Computed values

At the r²SCAN level, the (100) surface of Ag2CdSnTe3S in P1 shows a surface energy σ of 0.2 J/m². According to HSE06, cubic Bi13O20 in I23 (remark: the magnetic order is undecided) has a largest site-resolved magnetic moment of 0.20 Bohr magnetons and a μ0M of 0.02 T. According to r²SCAN, tetragonal ScAsTe in P4/nmm has a net spin moment of 0.0 μB per atom. According to r²SCAN+U, rhombohedral W2CoLa2Sr2O12 in R-3m (remark: the magnetic order is undecided) has a largest site-resolved magnetic moment of 2.59 Bohr magnetons, a μ0M of 0.14 T and an energy by which FM order is favored over the best competing order of 0.0 meV per magnetic atom. At the r²SCAN level, hexagonal PdLi2(21-30) surface in P6/mmm shows a workfunction of 3.2 eV. At the HSE06 level, hexagonal Sc3PbN2 in P63/mmc shows a calculated band gap of 0.0 eV. According to HSE06, rhombohedral MgB9N in R-3m has a calculated smallest valence-to-conduction band separation at the same k-point of 2.43 eV. According to r²SCAN, cubic Cr4GeSe8 in F-43m has a mass density of 5.25 g/cm³, a decomposition energy ΔEd (compound minus competing phases) of 14 meV per atom, an energy of cohesion of 3.63 eV/atom and a density of states at the Fermi level of 0.06 per eV per atom. According to diffusion Monte Carlo on cohesion (with LDA's fixed nodes), Ca3P4 in Fdd2 has a cohesive energy E_coh from diffusion quantum Monte Carlo of 3.71 eV/atom. At the r²SCAN level, rhombohedral Hf4N3 in R3m shows a mass density of 13.55 g/cm³, a decomposition energy ΔEd (compound minus competing phases) of 53 meV per atom, an energy of cohesion of 7.33 eV/atom and a density of states at the Fermi level of 0.38 per eV per atom. According to r²SCAN, orthorhombic In2PtBa(130) surface in Cmcm has a surface energy σ of 0.7 J/m². At the r²SCAN+rVV10 level, trigonal GaSiO3(10-10) surface in P-31m shows a surface energy σ of 1.5 J/m².